At the PET-OMat-S (machine-learned potential) level, antiperovskite Sr3SnO (space group Pm-3m) shows a volume of 27.9 Å³/atom.

According to SCAN+rVV10, Sn2TiSiO6 (space group R3) (with the lattice vectors of Sn2HfSiO6) has a theoretical smallest direct gap of 1.562 eV.

According to LDA, CoPtSi4 (space group P4/mmm) has a density of states within about 0.2 eV of the Fermi level of 0.206 states/eV per atom.

At the PET-OMat-S (machine-learned potential) level, Sn2Pb2SSe2Te (space group Pmm2) (remark: doubtful: the cell and its end members may not have kept one structure) shows an energy of mixing from Pb4SSe2Te and Sn4SSe2Te in the Pmm2 structure of 3.759 meV/atom.

At the WC level, Sr2CaInO (space group P4/mmm) (remark: without LO-TO splitting) shows a highest zone-center phonon of 326 cm-1.

According to PBEsol, HAlSe2 (space group Cm) has a volume of 19.4 Å³/atom.

According to HSE06, W2TaAl3 (space group Cmmm) has a volume of 15.6 Å³/atom.

According to PBEsol, Mg3BiClI2 (space group Pm) has an electron effective mass of 0.19 m_e.

At the PBEsol level, KMgCuS2 (space group P2/c) (under +3% shear between [001] and [010]) shows a theoretical smallest direct gap of 2.399 eV.

At the HSE12+SOC level, La2PdIrMg4 (space group Amm2) (with the lattice vectors of La2PdIrIn4) shows a theoretical band gap of 0.00 eV.

According to HSE06, Ta2CoRu5 (space group I4/mmm) (at p = 1.5 GPa) has a density of states within about 0.2 eV of the Fermi level of 0.843 states/eV per atom.

At the PBEsol level, Pd5Mg (space group P-62m) shows a volume of 14.8 Å³/atom.